DFT results

r2SCAN meta-GGA predicts that β-gallium(III) selenide (element: Se) has an average screening contribution to the Se 3d5/2 shift of 0.67 eV.